Compound	Case	Method	Remark	C_Q(¹⁷O) [MHz]
low-density a-InGaZnO4 model with ρ = 4.75 g·cm⁻³	O atom (bonded to 1 In and 2 Ga; 3.30 Å from the defect) at an O vacancy (charge +2; the missing O was bonded to 3 In and 1 Ga; nearest metals In at 2.0 Å, Ga at 2.2 Å, In at 2.4 Å, In at 2.8 Å and Zn at 3.5 Å)	HSE06 on r²SCAN geometries	such values missed their lab check; a learned potential made the glass	4.78